First-principles data

According to r2SCAN on PBEsol geometries, randomly distributed substitutional Al on Si sites in cobalt disilicide [Fm-3m] (4% of Si sites, equivalent to 2.9 per 100 total lattice sites) has an approximate percentage of the projected density of states at EF on Co atoms of 79 %, an approximate percentage of the projected density of states at EF on Si atoms of 21 % and an approximate percentage of the projected density of states at EF on Al atoms of 1 %.

According to DFT (r2SCAN), an interstitial Be atom in rhodium monosilicide [Pnma] (remark: not checked against measurements) has a solution energy of Be relative to bulk Be of 0.25 eV.